Simulation summary

PET-OMat-S+D3(BJ) (machine-learned potential) gives ordered In₀.₅Ga₀.₅Te [No. 156] ((0001) plane strained biaxially by +2.4%) (remark: without LO-TO splitting) a highest-frequency Γ mode without LO–TO splitting of 232 1/cm.